Computed values

## monoclinic HfZr₂BC (C2/c)
vdW-DF3-opt1 results
calculated band gap: 0.0 eV

## ε-TaN (P6̄2m), at 8 GPa
HSE06 results
calculated band gap: 0.0 eV
experimental value: TaN (ε, hexagonal, P-62m) at ambient pressure: band gap = 0 eV (a metal, no gap)

## BaLuPd2Ga2 (P-3m1)
SCAN+rVV10 results
calculated band gap: 0.0 eV

## hexagonal MoNb₅N₆ (P6̄2m)
rev-vdW-DF2 results
calculated band gap: 0.0 eV

## monoclinic BiSbTe₅ (Cm), under uniaxial strain of -2% in the [010] direction
optB88-vdW results
calculated band gap: 0.5 eV

## monoclinic Cd₂HgZnSe₄ (Cm), +1.6% (001) biaxial strain
B3PW91 results
calculated band gap: 1.3 eV

## trigonal Nb₄ZrS₉Te (P3m1)
HSE03 results
calculated band gap: 0.0 eV

## orthorhombic Rb₄Li₂BiSb (Amm2), under uniaxial strain of -1.5% in the [001] direction
HSE12 results
calculated band gap: 1.2 eV